Simulation summary

When valence-band holes in rhombohedral Ba$_2$NF [R$\bar{3}$m] is calculated with HSE06 + spin-orbit coupling, the Seebeck coefficient at 900 K (doping 1e+18 per cm³) is 884 μV/K, the Seebeck coefficient at 900 K (doping 1e+19 per cm³) is 686 μV/K, the Seebeck coefficient at 900 K (doping 1e+20 per cm³) is 487 μV/K and the Seebeck coefficient at 900 K (doping 1e+21 per cm³) is 290 μV/K.

We ran HSE06 + spin-orbit coupling on valence-band holes in monoclinic Cu$_2$CdGeTeS$_3$ [Cm] and found that its Seebeck coefficient at 900 K (doping 1e+18 per cm³) is 712 μV/K, its Seebeck coefficient at 900 K (doping 1e+19 per cm³) is 520 μV/K, its Seebeck coefficient at 900 K (doping 1e+20 per cm³) is 326 μV/K and its Seebeck coefficient at 900 K (doping 1e+21 per cm³) is 150 μV/K.

When valence-band holes in tetragonal Ga$_2$GeSe [I$\bar{4}$2d] is calculated with HSE06 + spin-orbit coupling, the Seebeck coefficient at 900 K (doping 1e+18 per cm³) is 698 μV/K, the Seebeck coefficient at 900 K (doping 1e+19 per cm³) is 503 μV/K, the Seebeck coefficient at 900 K (doping 1e+20 per cm³) is 309 μV/K and the Seebeck coefficient at 900 K (doping 1e+21 per cm³) is 137 μV/K.

When electrons in LiErGe [P-62m] is calculated with r²SCAN + spin-orbit coupling (remark: The undoped crystal's own electrons and holes change the coefficient by 10 μV/K or more up to 10²⁰ per cm³ at 300 K, up to 10²⁰ at 600 K and up to 10²⁰ at 900 K, and the second set's often at heavier doping and lower temperature too. Those values hang on the overlap, and on giving electrons and holes the same relaxation time. r2SCAN can close a real gap. In the DFT code and without spin-orbit coupling, HSE06 gives these bands no gap), the Seebeck coefficient at 900 K (doping 1e+18 per cm³) is -25 μV/K, the Seebeck coefficient at 900 K (doping 1e+19 per cm³) is -27 μV/K, the Seebeck coefficient at 900 K (doping 1e+20 per cm³) is -45 μV/K and the Seebeck coefficient at 900 K (doping 1e+21 per cm³) is -45 μV/K.

When valence-band holes in rhombohedral Sc(H$_2$PO$_4$)$_3$ [R3c] is calculated with r²SCAN + spin-orbit coupling (remark: The holes are so heavy that they may hop rather than move in bands, which the calculation assumes), the Seebeck coefficient at 900 K (doping 1e+18 per cm³) is 810 μV/K, the Seebeck coefficient at 900 K (doping 1e+19 per cm³) is 612 μV/K, the Seebeck coefficient at 900 K (doping 1e+20 per cm³) is 414 μV/K and the Seebeck coefficient at 900 K (doping 1e+21 per cm³) is 216 μV/K.

We ran r²SCAN + spin-orbit coupling on holes in AgZnGaTe3 [Cm] (remark: The undoped crystal's own electrons and holes change the coefficient by 10 μV/K or more up to 10¹⁸ per cm³ at 600 K and up to 10¹⁹ at 900 K, and the second set's often at heavier doping and lower temperature too. Those values, of which some even have their sign reversed, hang on the gap, and on giving electrons and holes the same relaxation time. r2SCAN usually makes a gap too narrow. HSE06 gives these bands a gap of 0.83 eV) and found that its Seebeck coefficient at 900 K (doping 1e+18 per cm³) is -67 μV/K, its Seebeck coefficient at 900 K (doping 1e+19 per cm³) is 303 μV/K, its Seebeck coefficient at 900 K (doping 1e+20 per cm³) is 230 μV/K and its Seebeck coefficient at 900 K (doping 1e+21 per cm³) is 73 μV/K.

When electrons as charge carriers in hexagonal TiS [P$\bar{6}$m2] is calculated with HSE06 + spin-orbit coupling, the Seebeck coefficient at 900 K (doping 1e+18 per cm³) is 32 μV/K, the Seebeck coefficient at 900 K (doping 1e+19 per cm³) is 31 μV/K, the Seebeck coefficient at 900 K (doping 1e+20 per cm³) is 27 μV/K and the Seebeck coefficient at 900 K (doping 1e+21 per cm³) is -19 μV/K.

When holes in PbSbO2Cl [Cmcm] is calculated with r²SCAN + spin-orbit coupling, the Seebeck coefficient at 900 K (doping 1e+18 per cm³) is 738 μV/K, the Seebeck coefficient at 900 K (doping 1e+19 per cm³) is 540 μV/K, the Seebeck coefficient at 900 K (doping 1e+20 per cm³) is 343 μV/K and the Seebeck coefficient at 900 K (doping 1e+21 per cm³) is 160 μV/K.

We ran HSE06 + spin-orbit coupling on electrons as charge carriers in tetragonal AgZnPS$_4$ [I$\bar{4}$] and found that its Seebeck coefficient at 900 K (doping 1e+18 per cm³) is -791 μV/K, its Seebeck coefficient at 900 K (doping 1e+19 per cm³) is -593 μV/K, its Seebeck coefficient at 900 K (doping 1e+20 per cm³) is -395 μV/K and its Seebeck coefficient at 900 K (doping 1e+21 per cm³) is -197 μV/K.

We ran HSE06 + spin-orbit coupling on valence-band holes in orthorhombic W$_2$NiB$_2$ [Immm] and found that its Seebeck coefficient at 900 K (doping 1e+18 per cm³) is 10 μV/K, its Seebeck coefficient at 900 K (doping 1e+19 per cm³) is 10 μV/K, its Seebeck coefficient at 900 K (doping 1e+20 per cm³) is 18 μV/K and its Seebeck coefficient at 900 K (doping 1e+21 per cm³) is 73 μV/K.

We ran HSE06 + spin-orbit coupling on electrons as charge carriers in cubic Pb$_3$SnTe$_4$ [Pm$\bar{3}$m] and found that its Seebeck coefficient at 900 K (doping 1e+18 per cm³) is -42 μV/K, its Seebeck coefficient at 900 K (doping 1e+19 per cm³) is -72 μV/K and its Seebeck coefficient at 900 K (doping 1e+20 per cm³) is -123 μV/K.

When electrons in Hf3Pd4As4 [Pm] is calculated with HSE06 + spin-orbit coupling, the Seebeck coefficient at 900 K (doping 1e+18 per cm³) is 0 μV/K, the Seebeck coefficient at 900 K (doping 1e+19 per cm³) is -1 μV/K, the Seebeck coefficient at 900 K (doping 1e+20 per cm³) is -8 μV/K and the Seebeck coefficient at 900 K (doping 1e+21 per cm³) is -37 μV/K.

We ran r²SCAN + spin-orbit coupling on valence-band holes in cubic DyAs [Fm$\bar{3}$m] (remark: The undoped crystal's own electrons and holes change the coefficient by 10 μV/K or more up to 10²⁰ per cm³ at 300 K, up to 10²¹ at 600 K and up to 10²¹ at 900 K, and the second set's often at heavier doping and lower temperature too. Those values, of which some even have their sign reversed, hang on the overlap, and on giving electrons and holes the same relaxation time. r2SCAN can close a real gap. In the DFT code and without spin-orbit coupling, HSE06 gives these bands no gap) and found that its Seebeck coefficient at 900 K (doping 1e+18 per cm³) is -19 μV/K, its Seebeck coefficient at 900 K (doping 1e+19 per cm³) is -18 μV/K, its Seebeck coefficient at 900 K (doping 1e+20 per cm³) is -15 μV/K and its Seebeck coefficient at 900 K (doping 1e+21 per cm³) is 29 μV/K.

We ran r²SCAN + spin-orbit coupling on electrons in YBiSn2O7 [Imma] and found that its Seebeck coefficient at 900 K (doping 1e+18 per cm³) is -627 μV/K, its Seebeck coefficient at 900 K (doping 1e+19 per cm³) is -430 μV/K, its Seebeck coefficient at 900 K (doping 1e+20 per cm³) is -243 μV/K and its Seebeck coefficient at 900 K (doping 1e+21 per cm³) is -95 μV/K.

We ran HSE06 + spin-orbit coupling on valence-band holes in triclinic Mg$_2$B$_2$O$_5$ and found that its Seebeck coefficient at 900 K (doping 1e+18 per cm³) is 819 μV/K, its Seebeck coefficient at 900 K (doping 1e+19 per cm³) is 620 μV/K, its Seebeck coefficient at 900 K (doping 1e+20 per cm³) is 422 μV/K and its Seebeck coefficient at 900 K (doping 1e+21 per cm³) is 222 μV/K.

When electrons as charge carriers in monoclinic TeSe$_3$O$_9$ [Cc] is calculated with HSE06 + spin-orbit coupling, the Seebeck coefficient at 900 K (doping 1e+18 per cm³) is -724 μV/K, the Seebeck coefficient at 900 K (doping 1e+19 per cm³) is -526 μV/K, the Seebeck coefficient at 900 K (doping 1e+20 per cm³) is -327 μV/K and the Seebeck coefficient at 900 K (doping 1e+21 per cm³) is -128 μV/K.

We ran HSE06 + spin-orbit coupling on electrons as charge carriers in orthorhombic ZnScRhO$_4$ [Imma] and found that its Seebeck coefficient at 900 K (doping 1e+18 per cm³) is -590 μV/K, its Seebeck coefficient at 900 K (doping 1e+19 per cm³) is -394 μV/K, its Seebeck coefficient at 900 K (doping 1e+20 per cm³) is -214 μV/K and its Seebeck coefficient at 900 K (doping 1e+21 per cm³) is -120 μV/K.

We ran r²SCAN + spin-orbit coupling on electrons as charge carriers in monoclinic K$_2$WO$_4$ [C2/m] and found that its Seebeck coefficient at 900 K (doping 1e+18 per cm³) is -625 μV/K, its Seebeck coefficient at 900 K (doping 1e+19 per cm³) is -428 μV/K, its Seebeck coefficient at 900 K (doping 1e+20 per cm³) is -242 μV/K and its Seebeck coefficient at 900 K (doping 1e+21 per cm³) is -106 μV/K.

When electrons in Zn4P6N12Se [I-43m] is calculated with r²SCAN + spin-orbit coupling, the Seebeck coefficient at 900 K (doping 1e+18 per cm³) is -632 μV/K, the Seebeck coefficient at 900 K (doping 1e+19 per cm³) is -435 μV/K, the Seebeck coefficient at 900 K (doping 1e+20 per cm³) is -249 μV/K and the Seebeck coefficient at 900 K (doping 1e+21 per cm³) is -124 μV/K.

We ran HSE06 + spin-orbit coupling on valence-band holes in tetragonal Mg$_2$AuGaSe$_4$ [I$\bar{4}$2m] and found that its Seebeck coefficient at 900 K (doping 1e+18 per cm³) is 817 μV/K, its Seebeck coefficient at 900 K (doping 1e+19 per cm³) is 619 μV/K, its Seebeck coefficient at 900 K (doping 1e+20 per cm³) is 421 μV/K and its Seebeck coefficient at 900 K (doping 1e+21 per cm³) is 228 μV/K.

We ran HSE06 + spin-orbit coupling on electrons as charge carriers in orthorhombic CaPdP$_2$O$_7$ [Imma] and found that its Seebeck coefficient at 900 K (doping 1e+18 per cm³) is -766 μV/K, its Seebeck coefficient at 900 K (doping 1e+19 per cm³) is -567 μV/K, its Seebeck coefficient at 900 K (doping 1e+20 per cm³) is -369 μV/K and its Seebeck coefficient at 900 K (doping 1e+21 per cm³) is -167 μV/K.

We ran r²SCAN + spin-orbit coupling on valence-band holes in cubic Cs$_3$(NH$_3$)$_4$F$_3$ [I$\bar{4}$3d] (remark: The holes are so heavy that they may hop rather than move in bands, which the calculation assumes) and found that its Seebeck coefficient at 900 K (doping 1e+18 per cm³) is 838 μV/K, its Seebeck coefficient at 900 K (doping 1e+19 per cm³) is 639 μV/K, its Seebeck coefficient at 900 K (doping 1e+20 per cm³) is 440 μV/K and its Seebeck coefficient at 900 K (doping 1e+21 per cm³) is 240 μV/K.

We ran r²SCAN + spin-orbit coupling on electrons in Li2CdSiS4 [Pmn21] and found that its Seebeck coefficient at 900 K (doping 1e+18 per cm³) is -512 μV/K, its Seebeck coefficient at 900 K (doping 1e+19 per cm³) is -318 μV/K and its Seebeck coefficient at 900 K (doping 1e+20 per cm³) is -154 μV/K.

We ran HSE06 + spin-orbit coupling on electrons in BaSb2Xe5F22 [Fmmm] and found that its Seebeck coefficient at 900 K (doping 1e+18 per cm³) is -662 μV/K, its Seebeck coefficient at 900 K (doping 1e+19 per cm³) is -464 μV/K, its Seebeck coefficient at 900 K (doping 1e+20 per cm³) is -267 μV/K and its Seebeck coefficient at 900 K (doping 1e+21 per cm³) is -79 μV/K.